Simulation summary

Formula	Space group	Method	Remark	Formation energy [eV per atom]
TaPt2S3Se3	#8	HSE06+D3(BJ)	-	-0.61
KSrI3	Cmcm	r2SCAN+rVV10+SOC	-	-2.08
LaSbO4	I41/a	LDA	doubtful: it includes the strain energy of another functional's geometry	-2.68
Zr6Ti4ZnAg	#139	r2SCAN+rVV10	-	-0.02